Calculated properties

According to r2SCAN+rVV10, a free-standing (100) film of 8 cation layers cut from tetragonal (P42/nmc) HfO2 (indexed on a 3.6 × 3.6 × 5.2 Å cell, with 3 × (O added as a peroxide) on each face per 37 Å² cell) (remark: not checked against measurements; it may have no barrier to the lower form; only metastable) has a change from the bulk in the spacing between cation layers 7 and 8 (counted from the face with the higher vacuum level) of -3.4 %.
According to r2SCAN+rVV10, a vacuum-separated Hf0.5Zr0.5O2 (011) slab containing 8 cation layers and constructed from the monoclinic structure (space group P21/c) (alternating Hf and Zr planes, 3 O replaced by NH per 38 Å² cell on each surface) (remark: not checked against measurements; sensitive to the arrangement of H) has a change from the bulk in the spacing between cation layers 7 and 8 (counted from the face with the higher vacuum level) of -11.0 %.